First-principles data

Q: What does r²SCAN+rVV10 give for three-coordinated Si defect (2 × Si, 1 × O neighbors) near the interface of Si(001) with a SiO2/HfO2 stack, SiO2 next to the Si (0.5 Å into the Si from interface 4, the lower (001) face of Si against SiO2, total charge 0, reaction: among the atoms of Si-H + HF, a step that breaks Si-H, O-H and Hf-F and forms Si-F, Hf-H and H-H) (remark: one path at one site in one model; the start differs between HSE06 and r2SCAN; not checked against measurements)?
A: The energy of the initial state relative to the neutral passivated site alone and HF in the gas is -0.74 eV.

Q: What does HISS give for a N3≡Si• dangling bond near the Si3N4/Al0.25Ga0.75N polar-face interfaces (5.1 Å into the amorphous Si3N4 from interface 2, the N face, (000-1), of Al0.25Ga0.75N against Si3N4, total charge 0, reaction: Si-H + HF → Si-F + H2) (remark: one path at one site in one model; not checked against measurements)?
A: The energy of the initial state relative to the neutral passivated site alone and HF in the gas is 0.15 eV, the energy of the transition state relative to the neutral passivated site alone and HF in the gas is 2.03 eV, the energy of the final state relative to the neutral passivated site alone and HF in the gas is 1.16 eV and the reaction energy from separated reactants to separated products is -1.16 eV.